At the r2SCAN+rVV10 on rescaled r2SCAN geometries level, O at a vacancy trap on the N sublattice of TaN [No. 189] (O coordinated by 5 Ta) (remark: not checked against measurements) shows a ZPE-uncorrected E_bind(O_i–vacancy) with attraction taken as positive of 2.00 eV and an O–vacancy binding energy (relative to interstitial O, positive for attraction, with r2SCAN ZPE correction) of 2.04 eV.